HSE06 run on BaVO₂H (P4/mmm) finished: density = 5.924 g/cm³, mean distance to the nearest neighbour = 2.135 Å, lattice constant a = 3.988 Å, lattice constant c = 3.900 Å, mean distance from the Ba site to its 12 nearest neighbours = 2.799 Å